Calculated properties

Q: What does DD-r²SCAN give for As on the Ga site next to Te substituting for As (As_Ga–Te_As) in zincblende GaAs (energetically preferred configuration in each charge state)?
A: The relaxation volume at charge +1, Fermi level at the top of the valence band is 16.6 Å^3, the relaxation volume in charge state +1 with the Fermi level at the conduction band minimum is 34.8 Å^3, the ∂E^f/∂ε_biax, (001) plane, tensile ε > 0, q = +1, EF = VBM is -89 meV/%, the minimum ∂E_form/∂ε over orientations, uniaxial tension along [110] with lateral relaxation, charge state +1, Fermi level at Ev is -60 meV/% and the max ∂E_form/∂ε for [110] uniaxial stress, tension positive, maximum taken over orientations, charge state q = +1, εF = VBM is -28 meV/%.

Q: What does HSE06 hybrid DFT give for an interstitial Ir atom (Ir_i) in sapphire (Al2O3) (energetically preferred configuration in each charge state) (remark: the same atoms are lower as another defect; not checked against measurements)?
A: The relaxation volume at charge +3, Fermi level at the top of the valence band is 19.8 Å^3, the relaxation volume in charge state +3 with the Fermi level at the conduction band minimum is 44.4 Å^3, the ∂E^f/∂ε_biax, (001) plane, tensile ε > 0, q = +3, EF = VBM is -24 meV/% and the strain derivative of the defect formation energy under uniaxial tension along [100], charge state +3, Fermi level at the VBM is -8 meV/%.

Task: estimate the DD-r²SCAN result for F substituting for O next to Sc substituting for Hf (F_O–Sc_Hf) in monoclinic HfO2 (energetically preferred configuration in each charge state) (remark: not checked against measurements).
Answer: relaxation volume at charge +1, Fermi level at the top of the valence band 0.0 Å^3 and relaxation volume in charge state +1 with the Fermi level at the conduction band minimum 1.2 Å^3

Q: What does DD-r²SCAN give for In on Sn's site next to In on Sn's site in rutile SnO2 [P42/mnm] (in its lowest form at each charge) (remark: the pair may not be bound; not checked against measurements)?
A: The relaxation volume at charge -2, Fermi level at the top of the valence band is 9.9 Å^3, the relaxation volume in charge state -2 with the Fermi level at the conduction band minimum is -7.3 Å^3, the ∂E^f/∂ε_biax, (001) plane, tensile ε > 0, q = -2, EF = VBM is -162 meV/% and the strain derivative of the defect formation energy under uniaxial tension along [100], charge state -2, Fermi level at the VBM is -32 meV/%.

Q: What does r2SCAN meta-GGA give for H_i migration in WSi2 [I4/mmm, no. 139] (at the energy maximum along the (001) in-plane migration path, 2 Si and 1 W around H) (remark: rough, from a coarse k-mesh)?
A: The trace of the relaxation volume tensor is 3.9 Å^3.

Task: estimate the DD-r²SCAN result for Al on Zn's site next to Al on Zn's site in zinc-blende ZnS [F-43m] (in its lowest form at each charge) (remark: the pair may not be bound; not checked against measurements).
Answer: relaxation volume at charge +2, Fermi level at the top of the valence band 6.8 Å^3, relaxation volume in charge state +2 with the Fermi level at the conduction band minimum 26.5 Å^3, lower bound over defect orientations of the formation energy change per unit tensile biaxial strain in the (001) plane, charge +2, Fermi level at VBM -29 meV/%, largest (most positive) strain derivative of the formation energy among defect orientations, (001) biaxial tension, charge state +2, Fermi level at the valence band maximum -24 meV/%, minimum ∂E_form/∂ε over orientations, uniaxial tension along [110] with lateral relaxation, charge state +2, Fermi level at Ev -15 meV/% and max ∂E_form/∂ε for [110] uniaxial stress, tension positive, maximum taken over orientations, charge state q = +2, εF = VBM -11 meV/%

Q: What does DD-r²SCAN give for B on Ge's site next to S on Ge's site in diamond-cubic Ge [Fd-3m] (in its lowest form at each charge)?
A: The relaxation volume of the defect with charge 0 is -17.9 Å^3, the minimum dE_f/dε over defect orientations for biaxial tensile strain in the (001) plane, charge state 0 is 78 meV/%, the max. slope of formation energy vs. (001) biaxial tensile strain across orientational variants of the defect, charge 0 is 122 meV/%, the strain derivative of the defect formation energy for uniaxial stress along [110] (tensile strain positive), charge state 0, minimum over defect orientations is -7 meV/% and the dE_f/dε for uniaxial stress ∥ [110] (ε > 0 in tension, q = 0, max. over orientations) is 84 meV/%.

Q: What does r2SCAN meta-GGA give for Mg substituting for Si next to an interstitial O atom (Mg_Si–O_i) in 4H-SiC (energetically preferred configuration in each charge state) (remark: not checked against measurements)?
A: The relaxation volume at charge -1, Fermi level at the top of the valence band is 16.8 Å^3, the relaxation volume in charge state -1 with the Fermi level at the conduction band minimum is 16.4 Å^3, the ∂E^f/∂ε_biax, (001) plane, tensile ε > 0, q = -1, EF = VBM is -309 meV/%, the minimum ∂E_form/∂ε over orientations, uniaxial tension along [100] with lateral relaxation, charge state -1, Fermi level at Ev is -140 meV/% and the max ∂E_form/∂ε for [100] uniaxial stress, tension positive, maximum taken over orientations, charge state q = -1, εF = VBM is -90 meV/%.